Simulation summary

At the DFT-r2SCAN level, Mn₂Ni₂SbAs (No. 122) shows a net spin moment of 1.3 Bohr magnetons per atom.
According to r2SCAN+rVV10, potassium hydrogen disilicate (KSi₂O₄(OH)) (No. 19) has a net spin moment of 0.0 Bohr magnetons per atom.